Calculations on hexagonal Ga₅Ba₃ [P6₃/mmc] with DFT-r2SCAN yield a permittivity at 633 nm (ε1) of 5.4 and a permittivity at 633 nm (ε2) of 23. With DFT-r2SCAN, we obtain for PdPt2Bi [Imma] a permittivity at 633 nm (ε1) of -0.78 and a permittivity at 633 nm (ε2) of 32. Calculations on orthorhombic GaZn₂Y₆ [Immm] with DFT-r2SCAN yield a permittivity at 633 nm (ε1) of -6.2 and a permittivity at 633 nm (ε2) of 17. With DFT-r2SCAN, we obtain for rhombohedral Au₄Ag₂MgLa [R-3m] a permittivity at 633 nm (ε1) of -12 and a permittivity at 633 nm (ε2) of 17. Calculations on cubic IrSrGe [P2₁3] with DFT-r2SCAN yield a permittivity at 633 nm (ε1) of 4.5 and a permittivity at 633 nm (ε2) of 19. With DFT-r2SCAN, we obtain for tetragonal Ru₂MnTa [P4/mmm] a permittivity at 633 nm (ε1) of 19 and a permittivity at 633 nm (ε2) of 26. With r2SCAN+rVV10, we obtain for hexagonal Bi₃Sn₃Ca₂ [P-62m] a permittivity at 633 nm (ε1) of 18 and a permittivity at 633 nm (ε2) of 37. Calculations on tetragonal ZnAg₂ [I4/mmm] with DFT-r2SCAN yield a permittivity at 633 nm (ε1) of -18 and a permittivity at 633 nm (ε2) of 2.7. With DFT-r2SCAN, we obtain for Sr2IrCu3Sn4 [P-4m2] a permittivity at 633 nm (ε1) of -8.0 and a permittivity at 633 nm (ε2) of 10. With DFT-r2SCAN, we obtain for NiRh4Zn5 [P4/mmm] a permittivity at 633 nm (ε1) of -2.7 and a permittivity at 633 nm (ε2) of 14. Calculations on tetragonal In₃Pd₁₂Nb [P4/mmm] with DFT-r2SCAN yield a permittivity at 633 nm (ε1) of -10 and a permittivity at 633 nm (ε2) of 32. With DFT-r2SCAN, we obtain for TaV4Mo5 [P4/mmm] a permittivity at 633 nm (ε1) of -0.86 and a permittivity at 633 nm (ε2) of 27. With DFT-r2SCAN, we obtain for tetragonal AgYAs₂ [P4/nmm] a permittivity at 633 nm (ε1) of 4.5 and a permittivity at 633 nm (ε2) of 13. With r2SCAN+rVV10, we obtain for monoclinic AuAgTe₂S₂ [P2/c] a permittivity at 633 nm (ε1) of 9.9 and a permittivity at 633 nm (ε2) of 17. Calculations on monoclinic Zn₂AuAg [Cm] with DFT-r2SCAN yield a permittivity at 633 nm (ε1) of -16 and a permittivity at 633 nm (ε2) of 14. Calculations on orthorhombic Ni₂MgGe [Cmcm] with DFT-r2SCAN yield a permittivity at 633 nm (ε1) of -1.7 and a permittivity at 633 nm (ε2) of 20.